DFT results

Within LDA (VWN), PtSSe in P-1, no. 2 (P-1 chemical order, 54% hetero-pairs) (remark: doubtful: it includes the strain energy of another functional's geometry) is found to have an energy relative to the ordered C2/m structure of -0.062 meV/atom. Within PBEsol, ScGa2Al2N5 in P-1 (remark: doubtful: it includes the strain energy of another functional's geometry) is found to have an energy relative to the ordered C2/m structure of -2.442 meV/atom. Hf2CN in C2/m (P-3m1 order) was studied in r²SCAN (remark: doubtful: it includes the strain energy of another functional's geometry), where its energy relative to the ordered C2/m structure equals 1.871 meV/atom. Within PBEsol, ordered Mg0.5Zn0.5O in R-3m, no. 166 is found to have an energy relative to the ordered C2/m structure of 3.660 meV/atom.